## silver (space group Fm-3m), Nb_Ag at the (111) intrinsic stacking fault
r²SCAN results
remark: this method missed its lab check
change in fault energy per 1% of sites, estimated for a dilute random solid solution: 2.9 mJ/m²